Within DFT-LDA, PtSn3S6Se2 [#5] (remark: doubtful) is found to have a CBM effective mass of 0.40 m_0.
Within SevenNet-0 (machine-learned potential), IrNi6Au [#123] is found to have a V/N of 12.2 A^3/atom.
WMo3S2Te6 [#44] was studied in MS2, where its CBM effective mass equals 0.61 m_0.
Sc2TiO [#194] ((0001)-plane biaxial strain: +1%) was studied in DFT (PBEsol), where its DOS within ~0.2 eV of EF equals 0.855 states/eV per atom, its elastic strain energy equals 2.311 meV/atom and its mean in-plane stress σ∥ (positive = tensile) equals 2.539 GPa.
Bi2Si3O9 [P63/m] (+1.5% biaxial strain in the (10-10) plane) was studied in HSE06 hybrid DFT, where its calculated band gap Eg equals 5.10 eV.
InAl5P3Sb3 [#156] was studied in DFT (PBEsol), where its heat of formation equals -0.21 eV/atom.
Within r2SCAN meta-GGA, Ca2ZnGe [#225] (remark: without LO-TO splitting) is found to have a highest-frequency Γ mode without LO–TO splitting of 196 1/cm.
LaSc4Ga5 [#123] was studied in AM05, where its DOS within ~0.2 eV of EF equals 0.485 states/eV per atom.